| formula | symmetry | case | theory | result |
|---|---|---|---|---|
| ScNi4Au | F-43m | Zn substituting for Ni, 6.25% Zn | r2SCAN meta-GGA | lattice constant a 6.776 Å; mean distance from the doped site to its 6 nearest neighbours 2.416 Å; change in volume per atom 0.956 % |
| CGe$_{10}$Si$_{5}$ | P1 | - | r2SCAN meta-GGA | lattice constant a 3.866 Å; lattice constant b 6.705 Å; lattice constant c 12.80 Å |